Computed values

1. Al4TeSeS2, two-dimensional crystal: LAK (remark: doubtful) electron affinity χ 3.61 eV
2. ScInS3, sheet, on the lattice of ScInSe3: HSE06 (remark: doubtful) electron affinity χ 4.33 eV
3. As2Se3, two-dimensional crystal: PBE electron affinity χ 4.52 eV
4. La2O2Sb2Se3S, two-dimensional crystal: LDA (remark: doubtful) electron affinity χ 5.02 eV
5. Al2SeS, sheet: PBE+D4 electron affinity χ 3.94 eV
6. Sn2TiS6, two-dimensional crystal: LDA electron affinity χ 6.11 eV
7. BiCl3, two-dimensional crystal, biaxial strain ε_∥ = +1.2%: HSE06@PBE electron affinity χ 4.07 eV
8. ordered W0.5Mo0.5S2, two-dimensional crystal: r2SCAN electron affinity χ 4.21 eV
9. Pt3S3Te2Se, two-dimensional crystal, biaxial strain ε_∥ = -1%: PBE (remark: doubtful) electron affinity χ 3.88 eV
10. BiSb3S6, two-dimensional crystal: HSE06@PBE electron affinity χ 4.90 eV
11. InBiSe3, two-dimensional crystal, biaxial strain ε_∥ = +1.6%: PBE (remark: doubtful) electron affinity χ 5.16 eV
12. WSSe, two-dimensional crystal: HSE06@PBE (remark: doubtful) electron affinity χ 3.80 eV